We ran MACE-MPA-0 (machine-learned potential) on Ge1 Ni4 Si3 Zr3 in Imm2 (biaxially strained by -3% in the (001) plane) and found that its strain energy is 27.19 meV atom⁻¹ and its mean in-plane stress σ_∥ (positive = tensile) is -10.21 GPa.
We ran PET-OMAD-S (machine-learned potential) on Ca1 In2 O6 Si1 in Cc ((001)-plane biaxial strain: -3.6%, cell clamped out of plane) and found that its strain energy is 23.96 meV atom⁻¹ and its mean in-plane stress σ_∥ (positive = tensile) is -8.814 GPa.
We ran PET-OMat-S (machine-learned potential) on Co1 Hf4 Ru3 in Pmmm (biaxially strained by -1% in the (001) plane) and found that its strain energy is 3.395 meV atom⁻¹ and its mean in-plane stress σ_∥ (positive = tensile) is -3.306 GPa.
When Ag2 Hg1 S1 Sn1 Te3 in Cm (biaxially strained by +1.6% in the (010) plane) is calculated with r2SCAN meta-GGA, the strain energy is 3.009 meV atom⁻¹ and the mean in-plane stress σ_∥ (positive = tensile) is 0.955 GPa.
When Hf2 S2 Se8 Sn3 in P3m1 ((0001)-plane biaxial strain: +4.5%, cell clamped out of plane) is calculated with PET-MAD-S 1.6+D3(BJ) (machine-learned potential), the strain energy is 42.44 meV atom⁻¹ and the mean in-plane stress σ_∥ (positive = tensile) is 5.439 GPa.
When CrSb2 in Pnn2 (+2% uniaxial strain along [100]) is calculated with PET-OMat-S (machine-learned potential), the strain energy is 2.185 meV atom⁻¹ and the σ (uniaxial, tension positive) is 1.484 GPa.
When an atomically thin sheet of Se2 Sn1 Zn1 (in-plane strain: +1.2%, biaxial) is calculated with r2SCAN meta-GGA, the strain energy is 2.361 meV atom⁻¹ and the avg. in-plane σ_2D (tension > 0) is 0.985 N/m.
We ran r2SCAN meta-GGA on O2 Te1 in Ima2 (shear strain of +3% between the [001] and [100] directions) and found that its strain energy is 0.465 meV atom⁻¹ and its shear stress σ_s is 0.308 GPa.